| Crystal | Symmetry | Case | Functional | Remark | Result |
|---|---|---|---|---|---|
| CrFe2Al | P4/mmm, #123 | Ti(Cr) defect, 1 of 8 replaced | DFT (PBEsol) | - | substitution energy -1.27 eV |
| LiSnS2 | R-3m | (11-20) surface, 9.4 Å film | r2SCAN+SOC | - | calculated band gap 0.00 eV |
| Mg4Zn3O7 | R3 | neutral O vacancy (site 2 of 3), 28-atom cell, from the pure elements | optB88-vdW | doubtful: it includes the strain energy of another functional's geometry | formation energy 5.79 eV |
| Ir2Rh | P4/mmm, #123 | Va(Ir) (q = 0) defect (next to 12 Ir), supercell of 54 atoms | HSE06 hybrid DFT | - | density of states within about 0.4 eV of the Fermi level 0.818 states/eV per atom |
| (10-11)-oriented HfZr2 surface | P6/mmm, #191 | film 10.0 angstroms in thickness | r2SCAN+SOC | - | surface energy 1.95 J/m2 |
| (100)-oriented SrMg2Rh2 surface | P4/mbm, #127 | film 7.8 angstroms in thickness | DFT-LDA | doubtful: it includes the strain energy of another functional's geometry | surface energy 1.48 J/m2 |
| InCr4CoSe8 | F-43m, #216 | Co(Se) (q = 0) defect (next to 1 Co and 3 Cr), 28-site supercell, all Δμ = 0 relative to the elemental phases | SevenNet-0 (machine-learned potential) | - | formation energy 4.08 eV |
| LaSc2Al3 | - | (110)-oriented slab, approximately 12 Å thick, indexed in the ordered unit cell, with Zn on the outermost Al sites | HSE06 hybrid DFT | - | calculated band gap 0.00 eV |
| (100)-oriented UBC surface | Cmcm, #63 | film 5.4 angstroms in thickness | PBEsol+SOC | - | work function 3.63 eV |
| InVO4 | - | (001) film, about 7 Å thick, with S for the outermost O | DFT-LDA | - | magnetic moment 0.10 μB/atom |
| (100)-oriented YTe2 surface | P4/nmm, #129 | film 15.3 angstroms in thickness | DFT (PBEsol) | - | surface energy 0.50 J/m2 |
| Ir3Rh | P4/mmm | - | HSE06 hybrid DFT | - | density of states within about 0.4 eV of the Fermi level 0.760 states/eV per atom |